First-principles data

Formula; Method; min. optical phonon freq. at Γ (imag. as negative) [cm⁻¹]
ε-Mn₄N; HSE06; 191.3